[HSE06] baddeleyite (zirconium(IV) oxide), nitrogen-on-oxygen substitution next to a gallium-on-zirconium substitution (N_O–Ga_Zr), charge +1, spin 1/2, on the O site with 3 Zr at a mean 2.09 Å, about C1 symmetry, nucleus: Zr with 6 O at 2.03 to 2.30 Å and 1 N at 2.23 Å, 2.23 Å from the atom with the most spin (remark: this charge is never the stable one): quadrupole coupling eQVzz/h of ⁹¹Zr = -53.2 MHz, field-gradient asymmetry η = 0.39, net spin on the atom (in its Voronoi cell) = -0.011 electrons, net s spin on the atom (in its PAW sphere) = -0.002 electrons, net p spin on the atom (in its PAW sphere) = -0.001 electrons, net d spin on the atom (in its PAW sphere) = -0.009 electrons